Computed values

Mg at the Σ13 (31-40)[0001] symmetric tilt grain boundary in hcp Ru (one solute atom per 0.83 nm²) was studied in r²SCAN (remark: this method missed its lab check), where its segregation energy at the most stable site, relative to a substitutional site in bulk Ru (negative = favorable segregation) equals -1.30 eV.